Calculated properties

We ran r²SCAN+rVV10 on the reaction C2H5S* + H2 → C2H6S + H* at a full inhibitor layer of diethyl sulfide (bound by Et2S → C2H5S* + C2H5*; 2.5 per nm²) on clean (0001) surface of ruthenium (simulation cell cross-section 1.57 nm²) (remark: the reference surface relaxed to a lower form) and found that its transition-state Bader charge of the reacting S atom is -0.26 e.

When the reaction Ru(EtCp)2 → C14H17Ru* + H* (by C-H scission; Ru(EtCp)2 = bis(ethylcyclopentadienyl)ruthenium) at a full inhibitor layer of (dimethylamino)trimethylsilane (bound by SiMe3(NMe2) → SiC5H14N* + ½ H2; 2.0 per nm²) on bare Rh(111) (0.99 nm² cell) is calculated with r²SCAN+rVV10 (remark: not checked against measurements; r2SCAN+rVV10's magnetism here may be an artefact), the TS energy relative to separated reactants is -0.04 eV, the inhibitor-induced shift in transition-state energy (inhibited minus uninhibited surface, each at its best site) is 1.82 eV and the E(adsorbed products) − E(separated reactants) is -0.77 eV.

When the reaction C6H17N2Si* → CH2* + C5H15N2Si* at a full inhibitor layer of bis(dimethylamino)dimethylsilane (bound by SiMe2(NMe2)2 → SiC6H17N2* + ½ H2; 1.2 per nm²) on clean (111) surface of platinum (simulation cell cross-section 1.67 nm²) is calculated with transition-state theory on r²SCAN+rVV10 (remark: this method missed its lab check on layers' densities and losses; faster ways of decomposing weren't searched; the product can fall back, so it assumes a further step that takes 1 s; the products may lie far above their lowest places; with estimated vibrations), the lg(r_net / s⁻¹) per site, competing pathways excluded, T = 150 °C is -0.9, the lg(r_net / s⁻¹) per site, competing pathways excluded, T = 250 °C is 1.0, the lg(r_net / s⁻¹) per site, competing pathways excluded, T = 350 °C is 0.9 and the lg(r_net / s⁻¹) per site, competing pathways excluded, T = 450 °C is 0.7.

When the reaction [C6H6N]* + Ta(NMe2)5 → NMe2* + [C6H6N]Ta(NMe2)4* (Ta(NMe2)5 = pentakis(dimethylamido)tantalum) at a full inhibitor layer of aniline (bound by aniline → C6H6N* + ½ H2; 2.7 per nm²), less one molecule per cell, on clean (110) surface of tungsten (simulation cell cross-section 1.48 nm²) is calculated with rev-vdW-DF2//r²SCAN+rVV10 (remark: not checked against measurements), the E(adsorbed products) − E(separated reactants) is -0.61 eV.

We ran transition-state theory on optB88-vdW//r²SCAN+rVV10 on the reaction [C2H5O]* + MoCl5 → Cl* + [C2H5O]MoCl4 at a full inhibitor layer of ethanol (bound by EtOH + OH* → C2H5O* + H2O; 4.7 per nm²), less one molecule per cell, on amorphous Ta2O5 with 4.7 OH per 100 Å² of surface (A = 1.27 nm², P = 10 Pa) (remark: not checked against measurements; from a constrained structure, not a true saddle; in the adsorbed product the ligand only bridges to the surface; one patch of a glass that a learned potential made; the slab has a lower form; the top may be a constrained point on the way into the layer; with estimated vibrations) and found that its log10 of the rate constant of the reverse reaction in s⁻¹ at 400 °C is 4.3.

We ran transition-state theory on r²SCAN+rVV10 on the reaction butanal → C4H7O* + H* (by C-H scission, with the H going to the surface's N) on bare TaN(100) (cubic, distorted) (A = 1.54 nm², P = 10 Pa) (remark: this method missed its lab check on sticking probabilities; a bond of the adsorbed molecule is much longer than in the gas; its electronic state is in doubt; the ideal slab's distortion is peculiar to this cell) and found that its log10(A / s⁻¹) for the reaction from the adsorbed state at 250 °C is 12.3 and its base-10 logarithm of the unimolecular rate constant from the adsorbed state in s⁻¹ at 250 °C is 2.0.

We ran ωB97M-V//r²SCAN+rVV10 on the reaction [C2H3O2]* + CoCp(CO)2 → [C2H3O2]Co(C5H5)(CO)* + CO (CoCp(CO)2 = dicarbonyl(cyclopentadienyl)cobalt) at a full inhibitor layer of acetic acid (bound by AcOH + OH* → C2H3O2* + H2O; 0.7 per nm²) on methylated amorphous SiO2 with 2.8 Si-CH3/nm² and 1.4 OH/nm² (model of SiOCH) (simulation cell cross-section 1.45 nm²) (remark: not checked against measurements; its electronic state is in doubt; one patch of a glass that a learned potential made; the slab may have a lower form) and found that its TS energy relative to separated reactants is 1.06 eV and its energy barrier with respect to the adsorbed state is 1.88 eV.

We ran transition-state theory on optB88-vdW//r²SCAN+rVV10 on the reaction Mo(CO)6 → Mo(CO)5* + CO on OH/H2O-terminated GaN(0001), with OH on 3/4 and H2O on 1/4 of the topmost Ga atoms (A = 1.05 nm², P = 10 Pa) (remark: r2SCAN+rVV10 missed its lab check on sticking probabilities; the polar slab has an unscreened field; the slab has a lower form) and found that its Arrhenius activation energy of the reaction from the adsorbed state at 250 °C is 1.34 eV, its base-10 logarithm of the unimolecular rate constant from the adsorbed state in s⁻¹ at 250 °C is -0.2, its log10 of the rate constant of the reverse reaction in s⁻¹ at 250 °C is 5.7 and its base-10 logarithm of the reactive sticking coefficient, 250 °C is -12.9.

We ran transition-state theory on HSE06-D3(BJ)//r²SCAN+rVV10 on trichloro(cyclopentadienyl)hafnium adsorbed on a full inhibitor layer of butanethiol (bound by BuSH + OH* → C4H9S* + H2O; 3.3 per nm²) on amorphous HfO2 with 6.7 OH per nm² (1.19 nm² cell, gas at 10 Pa) (remark: not checked against measurements; one patch of a glass that a learned potential made; with estimated vibrations) and found that its log₁₀ of the equilibrium fractional surface coverage of the undissociated molecule at 250 °C, reactions excluded is -0.4.

We ran transition-state theory on rev-vdW-DF2//r²SCAN+rVV10 on tricarbonyl(2,3-dimethylbutadiene)ruthenium adsorbed on (0001) face of beta-Si3N4 carrying 6.0 silicon-hydrogen bonds and 6.0 NH groups per square nanometre (simulation cell cross-section 1.50 nm²) (remark: not checked against measurements) and found that its base-10 logarithm of the rate constant for desorption of the intact molecule in s⁻¹ at 150 °C is 12.9.

When tricarbonyl(trimethylenemethane)ruthenium adsorbed on a full inhibitor layer of pentanenitrile (bound by BuCN → C5H8N* + ½ H2; 2.8 per nm²) on clean TiN(100) surface (simulation cell cross-section 1.78 nm²) is calculated with transition-state theory on r²SCAN+rVV10 (remark: not checked against measurements; its electronic state is in doubt; with estimated vibrations), the activation energy for molecular desorption from the Arrhenius equation at 250 °C is 0.89 eV, the log10(ν_des / s⁻¹) for desorption of the intact molecule at 250 °C is 19.3, the base-10 logarithm of the rate constant for desorption of the intact molecule in s⁻¹ at 150 °C is 8.7, the base-10 logarithm of the rate constant for desorption of the intact molecule in s⁻¹ at 250 °C is 10.7 and the base-10 logarithm of the rate constant for desorption of the intact molecule in s⁻¹ at 350 °C is 12.1.

We ran transition-state theory on r²SCAN+rVV10 on the reaction HfCl4 → HfCl3* + Cl* at a full inhibitor layer of 1,2-ethanedithiol (bound by ethanedithiol → C2H5S2* + ½ H2; 6.1 per nm²), less one molecule per cell, on clean (111) surface of copper (A = 1.48 nm², P = 10 Pa) (remark: not checked against measurements; a surface atom is drawn up, over an unknown barrier; an unconfirmed saddle; the reference layer relaxed to a lower form; with estimated vibrations) and found that its log10(A / s⁻¹) for the reaction from the adsorbed state at 250 °C is 13.1 and its base-10 logarithm of the unimolecular rate constant from the adsorbed state in s⁻¹ at 250 °C is -6.4.